F₄Fe₂O [I4/mmm] was studied in r²SCAN+U, where its ρ equals 2.65 g/cc and its signed distance to the hull of all other phases (positive above) equals 121 meV atom⁻¹.
Rb5I4Br [P-6m2] was studied in r²SCAN+rVV10, where its ρ equals 3.59 g/cc, its signed distance to the hull of all other phases (positive above) equals 17 meV atom⁻¹ and its cohesive energy equals 2.89 eV/atom.
Ta8Os3B6 [Cmmm] was studied in GGA-PBE, where its ρ equals 16.03 g/cc, its signed distance to the hull of all other phases (positive above) equals 27 meV atom⁻¹, its cohesive energy equals 8.14 eV/atom and its electronic DOS g(EF) equals 0.51 per eV per atom.
Within GGA-PBE, CaNi2Ge2 [I4/mmm] is found to have a ρ of 5.97 g/cc, a signed distance to the hull of all other phases (positive above) of -44 meV atom⁻¹, a cohesive energy of 4.32 eV/atom and an electronic DOS g(EF) of 0.63 per eV per atom.
Na2La2Sb2O [I4/mmm] was studied in r²SCAN+rVV10, where its ρ equals 5.40 g/cc, its signed distance to the hull of all other phases (positive above) equals 57 meV atom⁻¹ and its cohesive energy equals 4.37 eV/atom.
LuAgTe2 [P3m1] was studied in r²SCAN+rVV10, where its ρ equals 7.36 g/cc, its signed distance to the hull of all other phases (positive above) equals 40 meV atom⁻¹ and its cohesive energy equals 4.15 eV/atom. In the lab, it shows a density of 8.06 g/cm³ (trigonal, CuScS2 type, X-ray).
MnFe2TcO6 [R3] was studied in r²SCAN+U, where its ρ equals 5.60 g/cc and its signed distance to the hull of all other phases (positive above) equals 21 meV atom⁻¹.
AuCs₂Sb [Cmcm] was studied in GGA-PBE, where its ρ equals 5.50 g/cc, its signed distance to the hull of all other phases (positive above) equals -67 meV atom⁻¹ and its cohesive energy equals 2.31 eV/atom.
K₂MnO₇V₂ [C2/m] was studied in r²SCAN+U, where its ρ equals 3.05 g/cc.
Within r²SCAN+U, CdCoO₃ [P1̄] is found to have a ρ of 6.67 g/cc and a signed distance to the hull of all other phases (positive above) of 84 meV atom⁻¹.
Within r²SCAN, MoO₇Pb₂Ti [Ima2] is found to have a ρ of 7.48 g/cc, a signed distance to the hull of all other phases (positive above) of 127 meV atom⁻¹ and a cohesive energy of 5.36 eV/atom.
B₅Ir₂Mo₂Pt [Imm2] was studied in r²SCAN, where its ρ equals 12.77 g/cc, its signed distance to the hull of all other phases (positive above) equals 17 meV atom⁻¹, its cohesive energy equals 6.59 eV/atom and its electronic DOS g(EF) equals 0.41 per eV per atom.